First-principles data

rev-vdW-DF2 predicts that IrH(CO)3 on Al/Ir-terminated IrAl(110) (remark: some starts fell apart, so it may be short-lived) has a shortest bond from adsorbate Ir to surface Al of 2.56 Å, a shortest bond from adsorbate Ir to surface Ir of 2.85 Å, a shortest bond from adsorbate C to surface Ir of 2.06 Å, a shortest bond from adsorbate H to surface Ir of 1.73 Å, a longest Ir-C bond length within the adsorbate of 2.06 Å and a longest C-O bond length within the adsorbate of 1.18 Å.